Relaxed structures from a DFT study of these cases:
- tetrakis(dimethylamido)hafnium adsorbed on a full inhibitor layer of aniline (bound by aniline → C6H6N* + H*; 2.7 per nm²) on bare amorphous Al2O3
- the reaction [C6H5N]H* + Hf(NMe2)4 → [C6H5N]Hf(NMe2)3* + HNMe2 (Hf(NMe2)4 = tetrakis(dimethylamido)hafnium) at a full inhibitor layer of aniline (bound by aniline → C6H6N* + H*; 2.7 per nm²) on bare amorphous Al2O3
- the reaction Hf(NMe2)4 → Hf(NMe2)3* + NMe2* (Hf(NMe2)4 = tetrakis(dimethylamido)hafnium) at a full inhibitor layer of aniline (bound by aniline → C6H6N* + H*; 2.7 per nm²) on bare amorphous Al2O3
- tetrakis(dimethylamido)hafnium adsorbed on a full inhibitor layer of aniline (bound by aniline → C6H6N* + H*; 2.7 per nm²), less one molecule per cell, on bare amorphous Al2O3
- the reaction Hf(NMe2)4 → Hf(NMe2)3* + NMe2* (Hf(NMe2)4 = tetrakis(dimethylamido)hafnium) at a full inhibitor layer of aniline (bound by aniline → C6H6N* + H*; 2.7 per nm²), less one molecule per cell, on bare amorphous Al2O3
- the reaction [C6H5N]H* + Hf(NMe2)4 → [C6H5N]Hf(NMe2)3* + HNMe2 (Hf(NMe2)4 = tetrakis(dimethylamido)hafnium) at a full inhibitor layer of aniline (bound by aniline → C6H6N* + H*; 2.7 per nm²), less one molecule per cell, on bare amorphous Al2O3

They can include metastable forms and reference structures, such as a clean host or a free molecule. Learned potentials proposed many of the starting structures, and made any amorphous part.

A slab (Al36C20H44HfN6O57), relaxed in r2SCAN+rVV10 with the first 52 atoms held:
164
Lattice="10.3634 0 0 -0.0736 10.699 0 0 0 30" pbc="T T F"
H 0.559 4.656 6
H 9.607 0.713 6.199
H 5.632 10.403 6.731
O 0.467 5.129 6.829
O 9.748 10.666 6.761
H 9.216 6.821 7.071
O 5.081 10.394 7.52
H 5.85 3.325 7.611
H 1.074 0.032 7.696
O 8.667 6.339 7.703
O 9.895 2.857 7.856
O 7.309 9.059 7.923
O 7.394 1.112 8.008
O 5.21 2.731 8.013
O 2.407 3.369 8.13
Al 9.449 4.684 8.081
Al 1.776 5.05 8.104
O 2.843 6.349 8.106
Al 8.641 10.293 8.097
O 1.708 0.529 8.281
Al 1.059 2.227 8.485
Al 5.694 1.061 8.626
O 7.882 4.029 8.639
O 9.609 8.793 8.656
Al 8.473 2.212 8.85
Al 5.698 9.097 8.78
Al 8.071 7.672 8.858
O 3.776 9.044 9.201
Al 3.864 3.176 9.336
O 0.419 4.942 9.326
O 9.387 0.712 9.424
Al 3.141 7.388 9.432
O 4.031 1.361 9.509
O 6.329 7.542 9.528
Al 2.936 10.63 9.5
O 5.972 10.427 9.972
Al 6.879 4.149 10.114
O 0.801 2.328 10.245
O 5.134 4.168 10.174
Al 10.305 8.272 10.16
O 1.593 7.613 10.329
O 9.011 7.104 10.36
O 7.605 2.534 10.503
O 2.728 4.054 10.619
Al 0.226 0.58 10.739
O 4.096 6.629 10.674
Al 0.954 4.024 10.781
O 1.936 10.629 10.955
O 7.274 5.504 11.122
Al 5.875 6.843 11.183
O 9.971 9.604 11.252
Al 4.009 4.947 11.604
Al 8.87 5.949 11.703
Al 5.867 10.162 11.67
O 10.121 4.637 11.871
Al 8.078 1.714 12.045
Al 1.977 7.191 12.105
O 6.273 8.425 12.142
O 9.812 1.359 12.196
O 7.227 0.293 12.397
O 5.273 5.905 12.57
O 4.409 10.646 12.608
O 2.502 5.631 12.671
Al 2.554 10.448 12.675
O 4.483 3.52 12.827
O 0.203 7.461 12.813
O 2.755 8.571 12.873
Al 10.055 9.207 12.927
O 2.248 1.592 13.417
O 7.59 2.725 13.523
O 8.676 5.68 13.5
O 0.919 10.269 13.514
Al 10.098 4.528 13.637
Al 0.435 1.276 13.734
Al 6.992 8.602 13.758
Al 5.915 3.239 13.854
Al 3.426 2.719 14.021
O 8.705 8.985 14.025
Al 5.197 6.14 14.244
O 10.257 2.946 14.265
Al 4.963 0.1 14.366
O 4.969 1.871 14.634
O 0.677 5.488 14.709
Al -0.037 7.118 14.669
O 6.589 7.151 14.66
Al 2.854 8.41 14.672
O 6.425 9.98 14.736
O 6.138 4.713 14.822
O 9.453 0.802 14.919
O 3.716 6.784 14.937
Al 8.651 2.446 15.032
Al 7.694 5.715 15.012
O 3.614 9.894 15.079
Al 2.382 5.568 15.162
O 3.085 3.933 15.268
O 1.313 7.958 15.3
Al 8.081 10.41 15.416
O 8.526 4.195 15.758
O 8.941 6.839 15.805
H 2.028 0.572 16.122
H 6.46 1.638 16.052
H 1.402 2.246 16.101
N 7.453 1.501 16.23
H 8.574 7.705 16.188
H 9.255 4.458 16.335
C 1.783 1.447 16.745
N 8.087 9.177 16.835
H 5.305 6.174 16.866
H 7.108 8.966 17.018
N 2.23 5.649 17.107
H 0.314 9.684 17.203
H 0.633 4.264 17.297
H 0.125 5.979 17.274
H 0.966 1.141 17.415
H 6.941 5.662 17.365
N 2.931 1.905 17.503
H 3.619 7.214 17.457
C 7.612 1.403 17.641
Hf 3.482 3.875 17.588
C 0.896 5.283 17.621
H 1.924 7.684 17.572
H 9.569 2.297 17.74
C 5.883 5.744 17.686
C 2.636 6.889 17.793
H 5.717 0.446 17.867
C 8.808 9.016 18.025
H 3.534 10.67 18.022
N 5.359 4.478 18.124
C 10.172 9.314 18.088
C 8.768 1.818 18.296
C 6.605 0.789 18.387
C 3.284 0.913 18.494
H 5.885 6.484 18.504
H 0.891 5.288 18.712
H 2.663 6.74 18.876
H 7.159 3.745 18.957
H 2.422 0.671 19.133
H 4.082 1.277 19.141
H 7.134 8.241 19.125
C 8.194 8.473 19.162
H 1.331 2.541 19.334
C 6.135 3.998 19.251
C 0.515 9.104 19.265
H 1.571 9.341 19.295
N 2.865 3.951 19.561
C 8.908 1.62 19.667
H 5.679 3.111 19.687
C 6.74 0.604 19.751
H 6.2 4.767 20.036
C 1.743 3.209 20.09
H 9.814 1.939 20.163
H 4.139 5.504 20.194
H 5.944 0.122 20.308
C 8.91 8.252 20.327
C 7.897 1.02 20.401
H 0.931 3.876 20.428
C 10.26 8.576 20.393
C 3.324 4.885 20.568
H 2.515 5.558 20.899
H 2.028 2.6 20.963
H 8.405 7.834 21.191
H 0.459 8.415 21.304
H 8.017 0.861 21.466
H 3.682 4.361 21.469

A slab (Al36C20H44HfN6O57), relaxed in r2SCAN+rVV10 with the first 52 atoms held:
164
Lattice="10.3634 0 0 -0.0736 10.699 0 0 0 30" pbc="T T F"
H 0.559 4.656 6
H 9.607 0.713 6.199
H 5.632 10.403 6.731
O 0.467 5.129 6.829
O 9.748 10.666 6.761
H 9.216 6.821 7.071
O 5.081 10.394 7.52
H 5.85 3.325 7.611
H 1.074 0.032 7.696
O 8.667 6.339 7.703
O 9.895 2.857 7.856
O 7.309 9.059 7.923
O 7.394 1.112 8.008
O 5.21 2.731 8.013
O 2.407 3.369 8.13
Al 9.449 4.684 8.081
Al 1.776 5.05 8.104
O 2.843 6.349 8.106
Al 8.641 10.293 8.097
O 1.708 0.529 8.281
Al 1.059 2.227 8.485
Al 5.694 1.061 8.626
O 7.882 4.029 8.639
O 9.609 8.793 8.656
Al 8.473 2.212 8.85
Al 5.698 9.097 8.78
Al 8.071 7.672 8.858
O 3.776 9.044 9.201
Al 3.864 3.176 9.336
O 0.419 4.942 9.326
O 9.387 0.712 9.424
Al 3.141 7.388 9.432
O 4.031 1.361 9.509
O 6.329 7.542 9.528
Al 2.936 10.63 9.5
O 5.972 10.427 9.972
Al 6.879 4.149 10.114
O 0.801 2.328 10.245
O 5.134 4.168 10.174
Al 10.305 8.272 10.16
O 1.593 7.613 10.329
O 9.011 7.104 10.36
O 7.605 2.534 10.503
O 2.728 4.054 10.619
Al 0.226 0.58 10.739
O 4.096 6.629 10.674
Al 0.954 4.024 10.781
O 1.936 10.629 10.955
O 7.274 5.504 11.122
Al 5.875 6.843 11.183
O 9.971 9.604 11.252
Al 4.009 4.947 11.604
Al 8.869 5.947 11.702
Al 5.865 10.163 11.67
O 10.122 4.637 11.87
Al 8.077 1.714 12.046
Al 1.978 7.192 12.106
O 6.274 8.426 12.142
O 9.812 1.358 12.197
O 7.226 0.294 12.398
O 5.275 5.906 12.571
O 4.409 10.649 12.608
O 2.499 5.63 12.663
Al 2.554 10.449 12.676
O 4.481 3.524 12.832
O 0.206 7.467 12.821
O 2.758 8.571 12.875
Al 10.053 9.212 12.928
O 2.248 1.597 13.419
O 7.589 2.727 13.523
O 8.678 5.679 13.499
O 0.92 10.271 13.515
Al 10.106 4.534 13.636
Al 0.437 1.28 13.736
Al 6.992 8.605 13.759
Al 5.915 3.24 13.856
Al 3.422 2.725 14.028
O 8.704 8.995 14.027
Al 5.198 6.14 14.245
O 10.258 2.95 14.262
Al 4.962 0.104 14.367
O 4.966 1.874 14.637
O 0.68 5.492 14.717
Al -0.029 7.123 14.675
O 6.591 7.152 14.659
Al 2.86 8.411 14.674
O 6.423 9.983 14.737
O 6.14 4.713 14.826
O 9.455 0.806 14.922
O 3.719 6.784 14.938
Al 8.653 2.451 15.031
Al 7.698 5.718 15.01
O 3.615 9.897 15.082
Al 2.382 5.576 15.181
O 3.082 3.938 15.278
O 1.323 7.956 15.308
Al 8.082 10.413 15.414
O 8.53 4.199 15.76
O 8.942 6.846 15.803
H 6.457 1.641 16.042
H 2.026 0.585 16.103
H 1.389 2.256 16.106
N 7.45 1.506 16.225
H 8.572 7.711 16.187
H 9.263 4.462 16.331
C 1.772 1.448 16.739
N 8.083 9.183 16.837
H 5.378 6.138 16.884
H 7.103 8.98 17.02
N 2.24 5.664 17.121
H 0.32 9.646 17.199
H 0.607 4.326 17.335
H 0.145 6.053 17.291
H 0.953 1.128 17.4
H 6.984 5.57 17.418
N 2.914 1.903 17.507
H 3.692 7.172 17.469
H 2.016 7.72 17.541
C 7.602 1.41 17.636
Hf 3.469 3.872 17.6
C 0.898 5.342 17.644
H 9.567 2.286 17.742
C 5.926 5.699 17.72
C 2.688 6.899 17.792
H 5.696 0.471 17.856
C 8.803 9.015 18.026
H 3.518 10.666 18.019
C 10.173 9.287 18.087
N 5.344 4.459 18.162
C 8.76 1.812 18.295
C 6.587 0.804 18.378
C 3.262 0.906 18.494
H 5.937 6.447 18.53
H 0.899 5.359 18.736
H 2.689 6.77 18.877
H 7.091 3.655 19.047
H 2.396 0.658 19.127
H 4.055 1.268 19.149
H 7.117 8.276 19.135
C 8.182 8.486 19.167
H 1.306 2.526 19.32
C 6.074 3.963 19.314
C 0.515 9.064 19.262
H 1.576 9.281 19.288
N 2.827 3.946 19.566
C 6.718 0.614 19.742
C 8.895 1.61 19.666
H 5.564 3.109 19.756
C 1.695 3.207 20.077
H 6.16 4.743 20.085
H 9.804 1.918 20.165
H 4.087 5.504 20.209
H 5.915 0.14 20.297
C 8.897 8.251 20.329
C 7.877 1.016 20.397
H 0.872 3.875 20.386
C 10.255 8.544 20.39
C 3.263 4.891 20.573
H 2.446 5.569 20.877
H 1.962 2.611 20.966
H 8.387 7.844 21.196
H 0.456 8.366 21.298
H 7.994 0.853 21.461
H 3.6 4.376 21.487

A slab (Al36C20H44HfN6O57), relaxed in r2SCAN+rVV10 with the first 52 atoms held:
164
Lattice="10.3634 0 0 -0.0736 10.699 0 0 0 30" pbc="T T F"
H 0.559 4.656 6
H 9.607 0.713 6.199
H 5.632 10.403 6.731
O 0.467 5.129 6.829
O 9.748 10.666 6.761
H 9.216 6.821 7.071
O 5.081 10.394 7.52
H 5.85 3.325 7.611
H 1.074 0.032 7.696
O 8.667 6.339 7.703
O 9.895 2.857 7.856
O 7.309 9.059 7.923
O 7.394 1.112 8.008
O 5.21 2.731 8.013
O 2.407 3.369 8.13
Al 9.449 4.684 8.081
Al 1.776 5.05 8.104
O 2.843 6.349 8.106
Al 8.641 10.293 8.097
O 1.708 0.529 8.281
Al 1.059 2.227 8.485
Al 5.694 1.061 8.626
O 7.882 4.029 8.639
O 9.609 8.793 8.656
Al 8.473 2.212 8.85
Al 5.698 9.097 8.78
Al 8.071 7.672 8.858
O 3.776 9.044 9.201
Al 3.864 3.176 9.336
O 0.419 4.942 9.326
O 9.387 0.712 9.424
Al 3.141 7.388 9.432
O 4.031 1.361 9.509
O 6.329 7.542 9.528
Al 2.936 10.63 9.5
O 5.972 10.427 9.972
Al 6.879 4.149 10.114
O 0.801 2.328 10.245
O 5.134 4.168 10.174
Al 10.305 8.272 10.16
O 1.593 7.613 10.329
O 9.011 7.104 10.36
O 7.605 2.534 10.503
O 2.728 4.054 10.619
Al 0.226 0.58 10.739
O 4.096 6.629 10.674
Al 0.954 4.024 10.781
O 1.936 10.629 10.955
O 7.274 5.504 11.122
Al 5.875 6.843 11.183
O 9.971 9.604 11.252
Al 4.009 4.947 11.604
Al 5.879 10.143 11.67
Al 8.889 5.996 11.757
O 10.097 4.607 11.934
Al 8.062 1.705 12.041
Al 1.949 7.232 12.047
O 9.797 1.371 12.175
O 6.285 8.414 12.166
O 7.223 0.281 12.417
O 2.476 5.65 12.627
O 5.236 5.919 12.6
O 0.2 7.386 12.629
O 4.424 10.617 12.613
Al 2.55 10.446 12.667
O 4.53 3.471 12.752
O 2.736 8.574 12.834
Al 10.095 9.141 12.91
O 2.248 1.518 13.359
O 7.583 2.745 13.523
O 0.896 10.261 13.503
O 8.671 5.834 13.606
Al 0.403 1.25 13.7
Al 9.924 4.493 13.738
Al 7.039 8.573 13.781
Al 3.442 2.641 13.917
Al 5.905 3.261 13.866
O 8.785 8.692 13.974
O 10.247 2.885 14.294
Al 5.168 6.156 14.287
Al 4.991 0.058 14.362
Al 2.372 5.42 14.418
Al 10.132 7.078 14.518
O 4.981 1.837 14.624
Al 2.753 8.382 14.642
O 0.64 5.495 14.67
O 9.325 0.734 14.839
O 6.511 7.202 14.752
O 6.508 9.981 14.796
O 2.949 3.913 14.941
O 6.101 4.715 14.868
O 3.571 6.725 14.857
Al 8.629 2.404 15
O 1.127 8.021 15.074
O 3.631 9.822 15.056
Al 7.555 5.795 15.395
O 8.609 4.212 15.673
Al 8.04 10.444 15.656
O 8.962 6.921 15.936
H 8.783 7.904 16.119
H 0.559 10.046 16.065
H 6.504 1.685 16.341
H 9.331 4.392 16.292
N 7.511 1.543 16.398
H 5.479 9.236 16.737
H 5.173 7.149 16.792
H 4.846 5.413 16.933
N 8.498 9.295 17.057
C 0.502 10.054 17.144
H 10.022 2.031 17.206
H 0.693 7.448 17.222
H 2.526 10.647 17.349
N 6.843 5.973 17.37
C 5.394 6.258 17.366
H 6.481 3.902 17.488
H 1.186 5.797 17.585
C 7.947 1.735 17.74
C 5.088 9.453 17.727
H 4.736 10.494 17.741
C 9.655 9.688 17.769
H 4.22 8.819 17.906
C 1.624 10.372 17.885
C 9.292 2 18.012
C 0.763 6.716 18.021
C 6.982 4.681 18.07
H 8.026 4.406 18.201
Hf 8.124 7.489 18.331
H 5 6.402 18.378
H 5.999 1.496 18.605
H 6.845 9.888 18.571
N 9.849 6.447 18.663
N 6.108 9.205 18.747
C 7.053 1.661 18.809
H 1.489 7.09 18.761
H 6.511 4.707 19.058
C 9.653 9.661 19.177
C 9.727 2.173 19.317
H 0.17 4.573 19.29
C 1.611 10.297 19.279
H 0.416 2.344 19.502
C 10.071 5.474 19.712
H 8.712 9.524 19.715
C 0.436 9.936 19.919
H 2.5 10.531 19.853
C 7.491 1.853 20.114
H 5.684 6.579 20.122
C 5.558 9.482 20.074
H 5.134 10.493 20.128
H 9.141 5.178 20.195
N 7.678 7.235 20.348
H 4.76 8.773 20.292
C 8.83 2.108 20.376
H 0.401 5.853 20.48
H 6.337 9.379 20.828
H 6.775 1.81 20.927
C 6.467 6.652 20.877
H 0.387 9.909 21.002
H 9.572 7.784 21.087
H 6.646 5.636 21.269
H 9.173 2.253 21.393
C 8.59 7.484 21.446
H 6.057 7.241 21.713
H 8.725 6.588 22.072
H 8.208 8.277 22.114

A slab (Al36C18H37HfN5O57), relaxed in r2SCAN+rVV10 with the first 52 atoms held:
154
Lattice="10.3634 0 0 -0.0736 10.699 0 0 0 30" pbc="T T F"
H 0.559 4.656 6
H 9.607 0.713 6.199
H 5.632 10.403 6.731
O 0.467 5.129 6.829
O 9.748 10.666 6.761
H 9.216 6.821 7.071
O 5.081 10.394 7.52
H 5.85 3.325 7.611
H 1.074 0.032 7.696
O 8.667 6.339 7.703
O 9.895 2.857 7.856
O 7.309 9.059 7.923
O 7.394 1.112 8.008
O 5.21 2.731 8.013
O 2.407 3.369 8.13
Al 9.449 4.684 8.081
Al 1.776 5.05 8.104
O 2.843 6.349 8.106
Al 8.641 10.293 8.097
O 1.708 0.529 8.281
Al 1.059 2.227 8.485
Al 5.694 1.061 8.626
O 7.882 4.029 8.639
O 9.609 8.793 8.656
Al 8.473 2.212 8.85
Al 5.698 9.097 8.78
Al 8.071 7.672 8.858
O 3.776 9.044 9.201
Al 3.864 3.176 9.336
O 0.419 4.942 9.326
O 9.387 0.712 9.424
Al 3.141 7.388 9.432
O 4.031 1.361 9.509
O 6.329 7.542 9.528
Al 2.936 10.63 9.5
O 5.972 10.427 9.972
Al 6.879 4.149 10.114
O 0.801 2.328 10.245
O 5.134 4.168 10.174
Al 10.305 8.272 10.16
O 1.593 7.613 10.329
O 9.011 7.104 10.36
O 7.605 2.534 10.503
O 2.728 4.054 10.619
Al 0.226 0.58 10.739
O 4.096 6.629 10.674
Al 0.954 4.024 10.781
O 1.936 10.629 10.955
O 7.274 5.504 11.122
Al 5.875 6.843 11.183
O 9.971 9.604 11.252
Al 4.009 4.947 11.604
Al 5.87 10.145 11.673
Al 8.884 5.993 11.756
O 10.1 4.612 11.931
Al 8.06 1.7 12.04
Al 1.964 7.238 12.049
O 9.796 1.368 12.175
O 6.279 8.418 12.161
O 7.227 0.27 12.417
O 2.479 5.651 12.624
O 5.238 5.914 12.593
O 0.222 7.394 12.643
O 4.419 10.617 12.627
O 4.523 3.464 12.742
Al 2.544 10.446 12.671
O 2.74 8.58 12.851
Al 10.091 9.143 12.907
O 2.24 1.515 13.361
O 7.575 2.75 13.508
O 0.889 10.258 13.514
O 8.683 5.832 13.609
Al 0.391 1.249 13.706
Al 9.94 4.498 13.733
Al 7.044 8.595 13.772
Al 3.439 2.636 13.912
Al 5.896 3.26 13.858
O 8.79 8.675 13.965
O 10.243 2.891 14.289
Al 5.18 6.163 14.278
Al 4.982 0.053 14.384
Al 2.388 5.421 14.416
Al 10.171 7.077 14.516
O 4.977 1.837 14.62
O 0.655 5.489 14.672
O 6.533 7.203 14.717
Al 2.769 8.378 14.663
O 9.299 0.752 14.832
O 3.585 6.722 14.847
O 6.498 9.985 14.808
O 2.963 3.913 14.935
O 6.099 4.715 14.853
Al 8.618 2.427 14.988
O 1.154 8.001 15.117
O 3.641 9.814 15.094
Al 7.554 5.796 15.37
O 8.605 4.226 15.672
Al 7.991 10.513 15.673
O 8.995 6.941 15.949
H 8.805 7.926 15.996
H 0.578 10.013 16.05
H 6.474 1.75 16.324
H 9.318 4.382 16.307
N 7.48 1.596 16.38
H 4.775 5.758 16.855
H 5.291 7.46 16.852
N 8.486 9.378 17.041
C 0.516 10.063 17.127
H 9.989 2.131 17.154
N 6.84 6.052 17.274
C 5.432 6.493 17.337
H 2.57 10.578 17.332
H 6.261 4.056 17.642
H 0.732 7.321 17.552
C 7.924 1.818 17.718
C 9.657 9.764 17.758
C 1.649 10.365 17.865
C 9.265 2.124 17.966
C 6.901 4.828 18.085
H 7.916 4.443 18.157
Hf 8.14 7.6 18.151
H 1.18 5.788 18.309
H 5.109 6.581 18.378
H 6.03 9.571 18.356
C 0.69 6.757 18.486
H 6.001 1.503 18.611
C 7.045 1.737 18.795
N 9.682 6.554 18.931
H 6.53 5.01 19.103
H 1.279 7.3 19.238
C 9.635 9.793 19.166
C 9.709 2.36 19.257
C 5.851 9.125 19.338
C 1.615 10.352 19.259
H 0.395 2.575 19.423
H 4.816 8.748 19.352
N 6.809 8.068 19.619
H 8.687 9.677 19.686
H 2.508 10.575 19.833
C 0.422 10.058 19.903
C 7.492 1.979 20.087
H 10.277 4.886 20.058
H 5.922 9.932 20.082
C 9.648 5.779 20.153
C 8.824 2.297 20.326
H 8.639 5.427 20.379
H 6.791 1.922 20.912
C 6.548 7.49 20.917
H 10.019 6.355 21.015
H 5.539 7.052 20.973
H 0.365 10.076 20.986
H 7.267 6.708 21.158
H 9.17 2.483 21.335
H 6.61 8.252 21.71
